Computed values

the (021) MnC₆O₆N₂H₆S₂F₆ surface (P1̄, triclinic) (terminated by ON over F) was studied in r²SCAN+U+rVV10, where its sphere-integrated magnetisation of the outermost manganese atoms equals 4.16 Bohr magnetons.

the (100) orthorhombic perovskite TbFeO₃ surface (terminated by 2 O over Tb) was studied in r²SCAN+U (remark: 4f moments left out), where its sphere-integrated magnetisation of the outermost iron atoms equals 3.77 Bohr magnetons.

the (001) B2 Fe5 P1 surface (I4/mcm, tetragonal) (terminated by a half layer of P over 2 Fe) was studied in r2SCAN, where its sphere-integrated magnetisation of the outermost iron atoms equals 2.29 Bohr magnetons.

The (001) surface of Sr6FeIr2O12 (C2/m) (ending in 3 O over 3 Sr) was studied in r2SCAN, where its sphere-integrated magnetisation of the outermost iridium atoms equals 0.72 Bohr magnetons and its sphere-integrated magnetisation of the outermost iron atoms equals 3.79 Bohr magnetons.